Simulation summary

Compound	Space group	Case	Functional	Remark	Result
amorphous indium zinc oxide with an atomic In:Zn ratio of 1:3	-	O atom (bonded to 4 Zn; 3.09 Å from the defect) at an O vacancy (charge 0; the missing O was bonded to 2 In and 1 Zn; nearest metals Zn at 1.6 Å, In at 1.9 Å, In at 2.3 Å, Zn at 2.7 Å and Zn at 3.1 Å)	r²SCAN	not checked against measurements; a learned potential made the glass; it may ionize in a larger cell; with the core hole its sign may differ	initial-state O 1s binding-energy shift (relative to its element's mean in the defect-free film) 0.20 eV; initial-state O 1s binding-energy shift (relative to the same atom without the defect) 0.09 eV
β-Si3N4(0001) slab terminated by 6.0 NH2 and 6.0 NH per square nanometer of surface	-	C atom (in C4H10AlO; bonded to 3 H and C; one of 2 alike) of the adsorbed product of the step N-H* + AlMe2(OiPr) → N-AlMe(OiPr)* + CH4, surface coverage 0.67 nm⁻²	r²SCAN on r²SCAN+rVV10 geometries	the product may have lower forms	Bader charge of C (ground state) -0.05 e; Bader charge of C (with the core hole, counting its charge) -1.12 e; adsorbate's gain of Bader electrons with the core hole (which overstates the charge transfer) 0.10; range of the initial-state C 1s shifts over the like atoms (highest less lowest) 0.06 eV
non-crystalline HfO2 with 6.7 surface OH groups per square nanometer	-	tetrakis(dimethylamido)hafnium adsorbed on a full inhibitor layer of butylamine (bound by BuNH2 + OH* → C4H10N* + H2O; 4.2 per nm²), 1.19 nm² supercell	transition-state theory on rev-vdW-DF2//r²SCAN+rVV10	not checked against measurements; one patch of a glass that a learned potential made; with estimated vibrations	log10 of the rate constant of molecular desorption in s⁻¹ (150 °C) 12.8
oxygen vacancy in amorphous mixed In–Ga oxide, metal ratio In:Ga = 1:1	-	averaged over sites, E_F = CBM, ½O2 reference	HSE	a learned potential made the glass; not checked against measurements	formation energy (charge +2) 3.04 eV
InGaZnO4	P2/m, #10	substitutional lithium impurity at the zinc site adjacent to a substitutional magnesium impurity at the zinc site (Li_Zn–Mg_Zn), row-ordered Ga/Zn, charge state -1	r²SCAN	such values missed their lab check	initial-state O 1s binding-energy shift from the perfect crystal (one atom 1.4 Å from the defect's centre) -0.85 eV; initial-state O 1s binding-energy shift from the perfect crystal (one atom 1.6 Å from the defect's centre) -0.97 eV; initial-state O 1s binding-energy shift from the perfect crystal (mean over 2 atoms 2.7 Å from the defect's centre) -0.81 eV; initial-state O 1s binding-energy shift from the perfect crystal (mean over 2 atoms 2.8 Å from the defect's centre) -0.60 eV; initial-state O 1s binding-energy shift from the perfect crystal (one atom 3.3 Å from the defect's centre) -0.79 eV; initial-state O 1s binding-energy shift from the perfect crystal (one atom 3.4 Å from the defect's centre) -0.54 eV
La-doped wurtzite Al0.67Sc0.33N with La on 8.33% of cation sites	-	(0001) film, -3% epitaxial strain, one Al28Sc16La4N48 SQS supercell	GGA-PBEsol	not checked against measurements	static permittivity perpendicular to c (at fixed strain) 12.01; static permittivity along c (at fixed strain) 14.80
GeAsSe	Pnna	interstitial B	HSE	a lower state may be missing; this method missed its lab check	lowest stable charge -1 e
alpha-Al2O3	-	substitutional carbon impurity at the aluminum site (C_Al), charge 0, C3 symmetry, local vibrational mode: the only one, 2-fold degenerate	PBEsol at r²SCAN's lattice	its lab check passed, but had no case like this	harmonic wavenumber 1074 cm-1
uncoated Cu2O(111) substrate	-	ordered monolayer of the carboxylic acid C13H23F3O2 (R-COOH → RCOO* + H*, R = 12,12,12-trifluorododecyl, H* on a surface anion), 2.15 molecules/nm², 2 per cell	BEEF-vdW on rev-vdW-DF2 geometries	this kind of calculation missed its lab check; such changes were mostly too negative; a non-stoichiometric surface may be more stable; protons moved, so the layer isn't quite the equation's product; includes a rearrangement of the surface	change in work function on coating (the step in the vacuum level, with no band bending) -0.49 eV
O vacancy near the o-Hf0.5Zr0.5O2(100)/a-Al2O3 interface	-	0.0 Å into the amorphous Al2O3 from interface 1, total charge +1, reaction: H in the O vacancy → the vacancy + H on a nearby anion	r²SCAN	one path at one site in one model; the products have a lower arrangement; not checked against measurements	reverse barrier 0.05 eV; reaction energy (final less initial state) 2.65 eV
TiSi2	Cmcm, #63	substitutional cobalt impurity at the silicon site (Co_Si), Si site, Wyckoff 4c, nearest neighbor Si, d_NN = 2.51 Å	r²SCAN	its electronic state is unsure	relaxation volume (216-site supercell) -3.9 Å³; distance from the defect atom to the nearest Si atom 2.39 Å; displacement of the Co defect atom from the center of its site 0.33 Å; Bader charge of the Co defect atom -0.57 e
calcium–hafnium neutral-atom pair in isolation	-	most stable electronic state found	scalar-relativistic r²SCAN	-	energy of the next electron configuration found above the lowest (1.5 Å apart) 0.57 eV; energy of the next electron configuration found above the lowest (1.6 Å apart) 0.36 eV; energy of the next electron configuration found above the lowest (1.8 Å apart) 0.20 eV; energy of the next electron configuration found above the lowest (2 Å apart) 0.21 eV; energy of the next electron configuration found above the lowest (2.2 Å apart) 0.23 eV; energy of the next electron configuration found above the lowest (2.6 Å apart) 0.07 eV
F-doped SnO2 (P42/mnm, 2.08% of O sites substituted, 1.1×10²¹ cm⁻³)	-	neutral dopants in a periodic supercell, undoped r2SCAN lattice parameters, without SOC	HSE06 on r²SCAN geometries	this method missed its lab check	rise of the absorption edge (undoped host with as many electrons in rigid bands) 1.510 eV; optical effective mass (undoped host with as many electrons in rigid bands) 0.386 m_e; unscreened plasma energy (undoped host with as many electrons in rigid bands) 2.03 eV
SiF3N(CH3)2 adsorbate on the Si termination of hexagonal MoSi2(10-11)	-	-	rev-vdW-DF2	-	C-N bond length within the adsorbate 1.46 Å; N-Si bond length within the adsorbate 1.69 Å; Si-F bond length within the adsorbate 1.59 Å
reaction MoHCp(CO)* → MoH(Cp)* + CO* on Mo(110)	-	-	harmonic transition-state theory on RPBE//rev-vdW-DF2	only an estimate, as no saddle converged; further bonds break past the saddle	log10 of the forward rate constant in s⁻¹ (200 °C) 3.6; log10 of the forward rate constant in s⁻¹ (300 °C) 5.4; log10 of the forward rate constant in s⁻¹ (400 °C) 6.6; log10 of the backward rate constant in s⁻¹ (300 °C, per site at unit coverages) 13.1
O adatom on Al/Rh-terminated RhAl(110)	-	-	rev-vdW-DF2	-	shortest bond from adsorbate O to surface Al 1.81 Å; shortest bond from adsorbate O to surface Rh 2.27 Å